{"formula": "Sc2In2AlN5", "sg": "R3m", "xc": "PET-OMAD-S (machine-learned potential)", "mean atomic volume [Å³ per atom]": 11.1}
{"formula": "ordered Mg0.5Cd0.5S", "sg": "Pmc21", "xc": "GGA-PBEsol", "Θ_D (elastic) [K]": 258.8}
{"formula": "RuRh2In3", "sg": "I4/mmm", "case": "+2.25% biaxial strain in the (001) plane", "xc": "r²SCAN", "ε_zz (z normal to the (001) plane) [%]": -2.129}
{"formula": "SrLa3Te4", "sg": "Cmmm", "xc": "PET-MAD-S 1.6 (machine-learned potential)", "mean atomic volume [Å³ per atom]": 34.4}
{"formula": "NbRu5Ge4", "sg": "P4/mmm", "xc": "GGA-PBEsol", "E_f [eV/atom]": -0.29}
{"formula": "Ta2SnO6", "sg": "C2/m", "case": "-0.8% biaxial strain in the (001) plane", "xc": "HSE", "computed band gap [eV]": 3.18}
{"formula": "Ba3RuFe2S9", "sg": "P-3m1", "xc": "r²SCAN", "computed band gap [eV]": 0.00}
{"formula": "SrRuFeO6", "sg": "P-31c", "xc": "r²SCAN", "highest spin magnetic moment among all atomic sites [μB]": 2.494}
{"formula": "Hf4ScGaN2", "sg": "P-6m2", "case": "+1% uniaxial strain along [1-100]", "xc": "MGGAC", "density of states N(E) averaged over approximately E_F ± 0.2 eV [states/eV per atom]": 0.416}
{"formula": "In3BN2As2", "sg": "Cm", "xc": "SevenNet-l3i5 (machine-learned potential)", "lowest ω_opt(Γ) (< 0 if imaginary) [cm⁻¹]": 35.63}
{"formula": "GaB2NP2", "sg": "P3m1", "xc": "SOGGA", "computed minimum vertical band gap [eV]": 0.953}
{"formula": "TiNbNi2Zn2", "sg": "P-3m1", "case": "+1.5% biaxial strain in the (0001) plane", "xc": "SevenNet-l3i5 (machine-learned potential)", "total energy per atom referenced to zero strain [meV per atom]": 5.360, "average in-plane normal stress (+ tensile, − compressive) [GPa]": 4.119}